Formula  System  Method  Remark  Core-level B 1s binding-energy shift (relative to the perfect crystal) [eV]
c-boron nitride  O<sub>N</sub>–Si<sub>B</sub>, charge 0, atom: B with 3 N at 1.53 to 1.75 Å and 1 Si at 2.05 Å, 2.1 Å from the defect  PBEsol ΔSCF on r2SCAN geometries  such values missed their lab check, which had only other elements  -1.87